First-principles data

- bare TiN(100) compared with a-Si3N4 terminated by 4.3 NH2 and 4.3 NH groups per nm², initial uptake of RuO4 after the inhibitor ethanethiol (100 Pa; a layer with a one-molecule gap in each cell wherever it stays), at 10 Pa precursor: transition-state theory on rev-vdW-DF2//r2SCAN+rVV10 (no better than guessing on published processes) (remark: this method missed its lab check on sticking probabilities; first steps on ideal surfaces, not a film's selectivity; one patch of a glass that a learned potential made; the limits are for a further step that takes 1 s or no time; the slab has a lower form; this approach missed its lab check on selectivity; uptake on TiN(100) is rough) log₁₀ of uptake rate on TiN(100) over Si3N4 (lower limit, 350 °C) 7.8, upper limit of log10 of the uptake rate on TiN(100) over that on Si3N4 at 350 °C 10.1